r2SCAN run on Ta4Fe3 [P6/mmm] finished: DOS at the Fermi level = 0.72 per eV per atom
r2SCAN+SOC run on Rh2Sn3S3 [R-3] finished: valence-band spin splitting = 0.00 meV, spin-splitting parameter α of the valence band = 0.00 eV Å, spin splitting of the conduction band = 0.00 meV, SOC-induced spin-splitting parameter α (conduction band) = 0.00 eV Å
r2SCAN run on Y3Sc2Zn3 [Immm] finished: elastic constant C44 = 24.7 GPa, elastic constant C55 = 44.9 GPa, elastic constant C66 = 43.1 GPa
r2SCAN+U run on LiBaPuBr6 [P-31c] finished: principal EFG component Vzz at the Li site = -0.01 ×10²¹ V/m², η of the EFG at Li = 0.12, Li quadrupolar coupling constant CQ (absolute value) = 0.0093 MHz, highest NQR transition frequency for Li = 0.0047 MHz, principal EFG component Vzz at the Ba site = -1.18 ×10²¹ V/m², η of the EFG at Ba = 0.20
r2SCAN run on YMg3Cu8 [R3m] finished: elastic constant C11 = 159 GPa, elastic constant C12 = 80.1 GPa, elastic constant C13 = 69.3 GPa, elastic constant C33 = 161 GPa, elastic constant C44 = 34.2 GPa, elastic constant C14 = -10.7 GPa
r2SCAN+U run on CrMoF5 [P21/c] finished: magnetic moment = 0.00 Bohr magnetons per atom
r2SCAN+U shifted to the HSE06 gap run on SrMnIrO6 [P312] finished: calculated optical absorption onset relative to Eg = 0.28 eV, energy at which direct absorption first reaches 10 per micrometre = 2.65 eV, linear absorption coefficient (direct transitions, 589 nm) = 2.3 per μm, maximum theoretical PV efficiency for a 0.5-micrometer-thick absorber (direct absorption only) = 16.8 %
r2SCAN run on LaPd2Au3 [Imm2] finished: elastic constant C11 = 205 GPa, elastic constant C12 = 83.7 GPa, elastic constant C13 = 116 GPa, elastic constant C22 = 181 GPa, elastic constant C23 = 104 GPa, elastic constant C33 = 171 GPa
r2SCAN run on K2PbO2 [P-1] finished: elastic constant C11 = 57.9 GPa, elastic constant C12 = 14.7 GPa, elastic constant C13 = 18.2 GPa, elastic constant C22 = 36.3 GPa, elastic constant C23 = 14.6 GPa, elastic constant C33 = 34.6 GPa
r2SCAN+U run on Ni2Mn3O8 [C2/m] finished: calculated minimum direct band gap = 2.03 eV
r2SCAN run on Hf4MoGe3 [I4/mcm] finished: λ at the reflectance dip = 510 nm, reflectance at the dip minimum = 42 %
r2SCAN run on BaPt2In2 [I4/mmm] finished: maximum ρλ over the transport axes = 26.9 ×10⁻¹⁶ Ω m²